Computed values

Task: estimate the hybrid DFT (HSE06) result for La3Fe2N3P2 (space group No. 139).
Answer: calculated bandgap energy 0.0 eV

Q: What does BLYP give for CdHgTe2 (space group No. 122)?
A: The calculated bandgap energy is 0.0 eV.

Task: estimate the hybrid DFT (HSE06) result for In4PAsSb2 (space group No. 38).
Answer: calculated bandgap energy 0.3 eV

Q: What does DFT-PBEsol give for the (100) Ru2PtCuAl2 surface (space group No. 65) (8.3 Å film)?
A: The calculated bandgap energy is 0.0 eV.

Q: What does DFT-PBEsol give for a (11-20) film of Ca2Mg2Cu (about 8 Å thick (on the ordered crystal's own axes), with Sr for the outermost Ca)?
A: The calculated bandgap energy is 0.0 eV.

Q: What does DFT-PBEsol give for Pt2BiSbAs2 (space group No. 4)?
A: The calculated bandgap energy is 0.0 eV.

Q: What does HSE12s give for the (110) MoNiCu2 surface (space group No. 99) (7.3 Å film)?
A: The calculated bandgap energy is 0.0 eV.

Q: What does DFT-PBEsol give for Cr2AlB2 MAB phase?
A: The calculated bandgap energy is 0.0 eV.

Q: What does HSE06+D3(BJ) give for Nb2AgF12 (space group No. 2)?
A: The calculated bandgap energy is 0.0 eV.

Q: What does hybrid DFT (HSE06) give for the (11-20) surface of Ca2AsI (space group R-3m) (6.5 Å film)?
A: The calculated bandgap energy is 1.3 eV.

Q: What does HSE12s give for the (110) surface of MnAl (space group Pm-3m) (18.5 Å film)?
A: The calculated bandgap energy is 0.0 eV.

Q: What does HSE12s give for the (100) InPS2Se2 surface (space group No. 5) (14.7 Å film)?
A: The calculated bandgap energy is 2.5 eV.

Q: What does N12-SX give for Cs3RbGe2Cl6Br2 (space group No. 38)?
A: The calculated bandgap energy is 2.5 eV.

Task: estimate the hybrid DFT (HSE06) result for a (101) film of TaAl6 (about 8 Å thick ({771} on the underlying cubic axes)).
Answer: calculated bandgap energy 0.0 eV

Task: estimate the DFT (LDA) result for HfCu4Zn4 (space group I4/mmm).
Answer: calculated bandgap energy 0.0 eV

Q: What does rev-vdW-DF2 give for Ta4GeSi (space group No. 124)?
A: The calculated bandgap energy is 0.0 eV.

Task: estimate the DFT-PBEsol result for the (100) BaIr2BAs surface (space group No. 107) (7.9 Å film).
Answer: calculated bandgap energy 0.0 eV

Task: estimate the WC result for Pd3ZnIn2 (space group No. 123).
Answer: calculated bandgap energy 0.0 eV

Task: estimate the DFT-PBEsol result for the (10-10) RuRh2Pd surface (space group No. 166) (7.7 Å film).
Answer: calculated bandgap energy 0.0 eV

Task: estimate the PBEsol+DMFT result for TiRu2NiSi2 (space group P4mm).
Answer: calculated bandgap energy 0.0 eV

Task: estimate the DFT-PBEsol result for the (110) YPtGa4 surface (space group No. 63) (4.1 Å film).
Answer: calculated bandgap energy 0.0 eV

Task: estimate the rSCAN result for a sheet of PbSnTe2 (space group No. 38) (1 layer).
Answer: calculated bandgap energy 1.1 eV

Q: What does DFT (r2SCAN) give for the (100) TaPt4 surface (space group No. 87) (12.5 Å film)?
A: The calculated bandgap energy is 0.0 eV.

Task: estimate the GW (G₀W₀@r2SCAN) result for K3ScH2F4 (space group No. 12).
Answer: calculated bandgap energy 7.9 eV